Calculated properties

formula, symmetry, case, functional, cell volume per atom [Å^3/atom]
La₃Mn₂Sn₇, P2/m, -, PBE, 26
TaW2N3, P-62c, +2.4% biaxial strain in the (0001) plane, MACE-MPA-0 (machine-learned potential), 10
EuCdZnP₂, P3m1, -3% (112̄0) biaxial strain, PBEsol, 20
TiSn₂S₅Se, P3m1, -, PBE+D3(BJ), 22